Computed values

1. ScLiTe₂ (#156): GGA-PBEsol (remark: doubtful) low-frequency dielectric constant 18
2. ordered Rb₂Se₀.₅Te₀.₅ (#166), biaxially strained by -3.6% in the (112̄0) plane: GGA-PBEsol low-frequency dielectric constant 6
3. Ti2PtNiGe2 (R3m), -1% uniaxial strain along [0001]: r²SCAN low-frequency dielectric constant 25
4. ordered MgSe₀.₂Te₀.₈ (#119), biaxially strained by -2% in the (001) plane: GGA-PBEsol low-frequency dielectric constant 8